DFT results

According to r2SCAN+rVV10, Fe13Ga3 (Amm2, #38) has a DOS within ~0.4 eV of EF of 0.513 states/eV per atom, a spin polarisation in the vicinity of the Fermi level of -37.61 % and a largest on-site spin moment of 2.797 Bohr magnetons.
At the DFT-HSE06 level, Ir replacing Ti in CdI2-type TiTe2 (1/9 substitution) shows a DOS within ~0.4 eV of EF of 0.212 states/eV per atom.